First-principles data

At the PBE0-D3(BJ) level, gaseous SiMe3(dmae) (dmae: 2-dimethylaminoethoxo) shows a Si-C distance (centre to ligand) of 1.870 Å, a Si-O distance (centre to ligand) of 1.656 Å, a Si-N distance (centre to ligand) of 3.460 Å, an intrinsic atomic orbital charge on the central Si of 1.39 e and a Bader charge on the central Si of 2.97 e. At the ωB97X-D3(BJ) level, gaseous SiMe2Et⁻ (singlet, anion of: ethyldimethylsilicon) shows a Si-C distance (center to ligand) of 1.951 Å, a smallest C-Si-C angle of 97 degrees and a largest C-Si-C angle of 98 degrees. According to ωB97X-D3(BJ), gaseous Si(CH2tBu)F3⁻ (doublet, anion of: trifluoro(neopentyl)silane) (remark: the ion is at best metastable) has a Si-C distance (center to ligand) of 1.911 Å, a shortest Si-F distance (center to ligand) of 1.655 Å, a longest Si-F distance (center to ligand) of 1.713 Å, a smallest C-Si-F angle of 97 degrees, a largest C-Si-F angle of 103 degrees and a smallest F-Si-F angle of 93 degrees. According to PBE0-D3(BJ), gaseous Si(CH2Ph)(OMe)3 has a Si-C distance (centre to ligand) of 1.865 Å, a shortest Si-O distance (centre to ligand) of 1.630 Å, a longest Si-O distance (centre to ligand) of 1.641 Å, an intrinsic atomic orbital charge on the central Si of 1.70 e and a Bader charge on the central Si of 3.17 e. According to PBE0-D3(BJ), gaseous SiMe3(NSi2H6) (NSi2H6: disilylamido) has a Si-C distance (centre to ligand) of 1.870 Å, a Si-N distance (centre to ligand) of 1.755 Å, an intrinsic atomic orbital charge on the central Si of 1.29 e and a Bader charge on the central Si of 2.93 e. According to ωB97X-D3(BJ), gaseous SiMe(NEt2) (name: (diethylamido)(methyl)silicon) has a Si-C distance (center to ligand) of 1.906 Å, a Si-N distance of 1.713 Å and a C-Si-N angle of 102 degrees. At the ωB97X-D3(BJ) level, the homogeneous gas reaction Si(CH3)4 + SiH2 → CH3SiH2Si(CH3)2CH3 (bond insertion) shows a Si-C distance (broken bond, in the product) of 3.49 Å, a Si-C Mayer bond order (broken bond, in the product) of 0.00, a Si-Si distance (new bond in the product) of 2.33 Å, a Si-Si Mayer bond order (new bond in the product) of 0.92, a Si-C distance (new bond in the product) of 1.88 Å and a Si-C Mayer bond order (new bond in the product) of 1.10. According to ωB97X-D3(BJ), gaseous SiMe(NCO)⁻ (doublet, anion of: (isocyanato)(methyl)silicon) has a Si-C distance (center to ligand) of 1.946 Å, a Si-N distance of 1.843 Å and a C-Si-N angle of 95 degrees. At the PBE0-D3(BJ) level, gaseous SiEt2 shows a Si-C distance (centre to ligand) of 1.899 Å, an intrinsic atomic orbital charge on the central Si of 0.56 e and a Bader charge on the central Si of 1.41 e. According to ωB97X-D3(BJ), the transition state of the gas-phase reaction HfCpCl3 + cyclo[CH2SiH2CH2SiH2] → Hf(CH2SiH2CH2SiH2(cyclo[CHCHCHCHCH]))Cl3 (singlet path; second reactant: a molecular model of a carbosilane ring of two Si; surface modeled: a low-k organosilicate) (remark: another of the model's groups binds in the highest saddle, which may lie too low) has a Si-C distance (forming bond) of 2.47 Å and a Si-C Mayer bond order (forming bond) of 0.31. According to B3LYP-D4/C-PCM, the first transition state in the aqueous cleavage of the Si-C bond of Si(OH)3-CH2NH2 (a cluster model of a low-k film, as made or after a plasma) by HF2⁻ (3 further explicit waters, etchant at 1 mol/L, associative path; at this point: Si-F forms) has a Si-C distance (bond to the leaving group) of 1.891 Å, a magnitude of the imaginary frequency of 178 cm-1, a Si-F distance (forming bond) of 2.256 Å and an angle between the forming bond and the bond to the leaving group of 83 degrees. According to ωB97X-D3(BJ), the reactant complex of the gas-phase ligand exchange In(CH3)3 + SiH3N(CH3)2 → In(N(CH3)2)(CH3)2 + SiH3CH3 (singlet) has a Si-C distance (bond that the reaction forms) of 3.52 Å and a Si-C Mayer bond order (bond that the reaction forms) of 0.03.